* pristine GaN(101̄0), ordered monolayer of the carboxylic acid C12H22O2 (R-COOH → RCOO* + H*, R = undec-10-enyl, H* on a surface anion), 4.06 molecules/nm², 2 per cell: optB88-vdW on rev-vdW-DF2 geometries (remark: not checked against measurements) reaction energy per molecule relative to the uncoated surface and gas-phase molecules (negative = favorable) -4.33 eV
* β-phase Si₃N₄(0001) (areal densities: OH 6.0 nm⁻², NH 6.0 nm⁻²), ordered monolayer of the silanetriol C11H27NO3Si (O-H* + R-Si(OH)3 → O-Si(OH)2R* + H2O, R = 11-aminoundecyl), 4 molecules/nm², 2 per cell: rev-vdW-DF2 (remark: not checked against measurements; the silanes aren't cross-linked; the uncoated surface has a lower, rebuilt form) reaction energy per molecule relative to the uncoated surface and gas-phase molecules (negative = favorable) -1.35 eV, SAM formation energy per area vs the unfunctionalized surface and gas-phase precursor (favorable when negative) -5.4 eV/nm²
* bare hexagonal La₂O₃(0001), ordered monolayer of the alcohol C4H10O (R-OH → RO* + H*, R = butyl, H* on a surface anion), 2.99 molecules/nm², 2 per cell: rev-vdW-DF2 (remark: not checked against measurements; includes a rearrangement of the surface) reaction energy per molecule relative to the uncoated surface and gas-phase molecules (negative = favorable) -1.38 eV, SAM formation energy per area vs the unfunctionalized surface and gas-phase precursor (favorable when negative) -4.1 eV/nm²
* clean Pd(111), ordered monolayer of the phosphonic acid C8H19O3P (R-PO(OH)2 → RPO3H* + ½ H2, R = octyl), 3.81 molecules/nm², 1 per cell: rev-vdW-DF2 (remark: not checked against measurements; r2SCAN+rVV10's magnetism here may be an artefact; without spin, though the layer may be magnetic) reaction energy per molecule relative to the uncoated surface and gas-phase molecules (negative = favorable) -1.63 eV, SAM formation energy per area vs the unfunctionalized surface and gas-phase precursor (favorable when negative) -6.2 eV/nm²